Within r²SCAN, He interstitial at the C-core 30° basal Shockley partial dislocation in hexagonal carborundum (SiC) [P63mc, no. 186] (4H polytype, Burgers vector 1/3⟨1-100⟩, line along ⟨11-20⟩, glide plane (0001), core structure: glide set, with its core atoms paired along the line, one defect per 12.3 Å of line) (remark: this method missed its lab check in Si) is found to have a dislocation binding energy for a Fermi level 0.44 eV above the valence band maximum, positive if attractive of 1.29 eV and a dislocation binding energy for a Fermi level 1.85 eV above the valence band maximum, positive if attractive of 1.29 eV. Within HSE06 on r²SCAN geometries, interstitial Ta in the core of the full 60° dislocation of cubic elemental silicon (Si) [Fd-3m, no. 227] (Burgers vector 1/2⟨110⟩, line along ⟨110⟩, glide plane (111), core structure: glide set, with a 5/7 ring and its core atoms paired along the line, one defect per 15.4 Å of line) (remark: the same calculation in r2SCAN missed its lab check) is found to have a dislocation binding energy for a Fermi level 0.23 eV above the valence band maximum, positive if attractive of 0.77 eV and a dislocation binding energy for a Fermi level 0.73 eV above the valence band maximum, positive if attractive of 0.74 eV.